{"compound": "AlMoO₉P₂", "space_group": "P4/ncc, #130", "method": "r2SCAN+U", "square root of the per-axis mean-square displacement (MSD) of Al at 0 K [Å]": 0.046, "square root of the per-axis mean-square displacement (MSD) of Mo at 0 K [Å]": 0.034, "square root of the per-axis mean-square displacement (MSD) of P at 0 K [Å]": 0.041, "square root of the per-axis mean-square displacement (MSD) of O at 0 K [Å]": 0.064}
{"compound": "InZn₂CuSe₄", "space_group": "I-42m, #121", "method": "r²SCAN", "square root of the per-axis mean-square displacement (MSD) of Cu at 0 K [Å]": 0.054, "square root of the per-axis mean-square displacement (MSD) of Zn at 0 K [Å]": 0.049, "square root of the per-axis mean-square displacement (MSD) of In at 0 K [Å]": 0.041, "square root of the per-axis mean-square displacement (MSD) of Se at 0 K [Å]": 0.042}
{"compound": "PdMg₂La", "space_group": "Cmcm, #63", "method": "r²SCAN", "square root of the per-axis mean-square displacement (MSD) of La at 0 K [Å]": 0.041, "square root of the per-axis mean-square displacement (MSD) of Mg at 0 K [Å]": 0.061, "square root of the per-axis mean-square displacement (MSD) of Pd at 0 K [Å]": 0.044}
{"compound": "Ba3Ge6O9N4", "space_group": "P3", "method": "r²SCAN", "square root of the per-axis mean-square displacement (MSD) of Ba at 0 K [Å]": 0.040, "square root of the per-axis mean-square displacement (MSD) of Ge at 0 K [Å]": 0.036, "square root of the per-axis mean-square displacement (MSD) of O at 0 K [Å]": 0.062, "square root of the per-axis mean-square displacement (MSD) of N at 0 K [Å]": 0.058}
{"compound": "V₅Sb₄", "space_group": "I4/m, #87", "method": "r²SCAN", "square root of the per-axis mean-square displacement (MSD) of V at 0 K [Å]": 0.043, "square root of the per-axis mean-square displacement (MSD) of Sb at 0 K [Å]": 0.036}
{"compound": "Mg(H₂PO₄)₂·2H₂O", "space_group": "P2₁/c, #14", "method": "r2SCAN+rVV10", "square root of the per-axis mean-square displacement (MSD) of Mg at 0 K [Å]": 0.053, "square root of the per-axis mean-square displacement (MSD) of H at 0 K [Å]": 0.131, "square root of the per-axis mean-square displacement (MSD) of P at 0 K [Å]": 0.045, "square root of the per-axis mean-square displacement (MSD) of O at 0 K [Å]": 0.066}
{"compound": "ordered Hf₀.₂₅Zr₀.₇₅O₂", "space_group": "P-1, #2", "method": "r²SCAN", "square root of the per-axis mean-square displacement (MSD) of Hf at 0 K [Å]": 0.027, "square root of the per-axis mean-square displacement (MSD) of Zr at 0 K [Å]": 0.031, "square root of the per-axis mean-square displacement (MSD) of O at 0 K [Å]": 0.053}
{"compound": "Pr₃Sb₅O₁₂", "space_group": "I-43m, #217", "method": "r²SCAN", "square root of the per-axis mean-square displacement (MSD) of Pr at 0 K [Å]": 0.034, "square root of the per-axis mean-square displacement (MSD) of Sb at 0 K [Å]": 0.035, "square root of the per-axis mean-square displacement (MSD) of O at 0 K [Å]": 0.060}
{"compound": "Mo3B2", "space_group": "P4/mbm", "method": "r²SCAN", "square root of the per-axis mean-square displacement (MSD) of Mo at 0 K [Å]": 0.031, "square root of the per-axis mean-square displacement (MSD) of B at 0 K [Å]": 0.056}
{"compound": "Ca6Se5S", "space_group": "C2/m", "method": "r2SCAN+rVV10", "square root of the per-axis mean-square displacement (MSD) of Ca at 0 K [Å]": 0.051, "square root of the per-axis mean-square displacement (MSD) of Se at 0 K [Å]": 0.042, "square root of the per-axis mean-square displacement (MSD) of S at 0 K [Å]": 0.053}
{"compound": "Mn₃B₄", "space_group": "Immm, #71", "method": "r²SCAN", "square root of the per-axis mean-square displacement (MSD) of Mn at 0 K [Å]": 0.036, "square root of the per-axis mean-square displacement (MSD) of B at 0 K [Å]": 0.053}
{"compound": "ordered Mg₀.₇₅Cd₀.₂₅O", "space_group": "Pmmm, #47", "method": "r²SCAN", "square root of the per-axis mean-square displacement (MSD) of Mg at 0 K [Å]": 0.050, "square root of the per-axis mean-square displacement (MSD) of Cd at 0 K [Å]": 0.033, "square root of the per-axis mean-square displacement (MSD) of O at 0 K [Å]": 0.055}
{"compound": "Sn₂Mn₂Ba", "space_group": "I4/mmm, #139", "method": "r²SCAN", "square root of the per-axis mean-square displacement (MSD) of Ba at 0 K [Å]": 0.040, "square root of the per-axis mean-square displacement (MSD) of Mn at 0 K [Å]": 0.050, "square root of the per-axis mean-square displacement (MSD) of Sn at 0 K [Å]": 0.040}
{"compound": "Pt2Al", "space_group": "Pnma", "method": "r²SCAN", "square root of the per-axis mean-square displacement (MSD) of Pt at 0 K [Å]": 0.031, "square root of the per-axis mean-square displacement (MSD) of Al at 0 K [Å]": 0.050}
{"compound": "MgNa₂SiO₄", "space_group": "Pc, #7", "method": "r²SCAN", "square root of the per-axis mean-square displacement (MSD) of Na at 0 K [Å]": 0.065, "square root of the per-axis mean-square displacement (MSD) of Mg at 0 K [Å]": 0.050, "square root of the per-axis mean-square displacement (MSD) of Si at 0 K [Å]": 0.042, "square root of the per-axis mean-square displacement (MSD) of O at 0 K [Å]": 0.059}
{"compound": "BiSrO₃", "space_group": "P2₁/c, #14", "method": "r²SCAN", "square root of the per-axis mean-square displacement (MSD) of Sr at 0 K [Å]": 0.043, "square root of the per-axis mean-square displacement (MSD) of Bi at 0 K [Å]": 0.029, "square root of the per-axis mean-square displacement (MSD) of O at 0 K [Å]": 0.065}
{"compound": "löllingite (iron diarsenide)", "method": "r²SCAN", "square root of the per-axis mean-square displacement (MSD) of Fe at 0 K [Å]": 0.035, "square root of the per-axis mean-square displacement (MSD) of As at 0 K [Å]": 0.035}
{"compound": "CoCu₂SiO₅", "space_group": "C2/m, #12", "method": "r2SCAN+U", "square root of the per-axis mean-square displacement (MSD) of Cu at 0 K [Å]": 0.042, "square root of the per-axis mean-square displacement (MSD) of Co at 0 K [Å]": 0.044, "square root of the per-axis mean-square displacement (MSD) of Si at 0 K [Å]": 0.041, "square root of the per-axis mean-square displacement (MSD) of O at 0 K [Å]": 0.055}
{"compound": "MnGaF₅·2H₂O", "space_group": "Imma, #74", "method": "r2SCAN+U", "square root of the per-axis mean-square displacement (MSD) of Mn at 0 K [Å]": 0.047, "square root of the per-axis mean-square displacement (MSD) of Ga at 0 K [Å]": 0.038, "square root of the per-axis mean-square displacement (MSD) of O at 0 K [Å]": 0.081, "square root of the per-axis mean-square displacement (MSD) of H at 0 K [Å]": 0.151, "square root of the per-axis mean-square displacement (MSD) of F at 0 K [Å]": 0.066}
{"compound": "SmRbS₂", "space_group": "R-3m, #166", "method": "r2SCAN+rVV10", "square root of the per-axis mean-square displacement (MSD) of Rb at 0 K [Å]": 0.050, "square root of the per-axis mean-square displacement (MSD) of Sm at 0 K [Å]": 0.036, "square root of the per-axis mean-square displacement (MSD) of S at 0 K [Å]": 0.052}
{"compound": "AuRbH₄", "space_group": "C2/c, #15", "method": "r²SCAN", "square root of the per-axis mean-square displacement (MSD) of Rb at 0 K [Å]": 0.060, "square root of the per-axis mean-square displacement (MSD) of Au at 0 K [Å]": 0.048, "square root of the per-axis mean-square displacement (MSD) of H at 0 K [Å]": 0.168}
{"compound": "Sr₅B₄TeO₁₄", "space_group": "P4/mnc, #128", "method": "r²SCAN", "square root of the per-axis mean-square displacement (MSD) of Sr at 0 K [Å]": 0.046, "square root of the per-axis mean-square displacement (MSD) of B at 0 K [Å]": 0.053, "square root of the per-axis mean-square displacement (MSD) of Te at 0 K [Å]": 0.032, "square root of the per-axis mean-square displacement (MSD) of O at 0 K [Å]": 0.062}
{"compound": "RhBaGe₃", "space_group": "I4mm, #107", "method": "r²SCAN", "square root of the per-axis mean-square displacement (MSD) of Ba at 0 K [Å]": 0.036, "square root of the per-axis mean-square displacement (MSD) of Rh at 0 K [Å]": 0.036, "square root of the per-axis mean-square displacement (MSD) of Ge at 0 K [Å]": 0.044}
{"compound": "Cr₄ZnCuSe₈", "space_group": "F-43m, #216", "method": "r²SCAN", "square root of the per-axis mean-square displacement (MSD) of Cu at 0 K [Å]": 0.048, "square root of the per-axis mean-square displacement (MSD) of Zn at 0 K [Å]": 0.046, "square root of the per-axis mean-square displacement (MSD) of Cr at 0 K [Å]": 0.043, "square root of the per-axis mean-square displacement (MSD) of Se at 0 K [Å]": 0.040}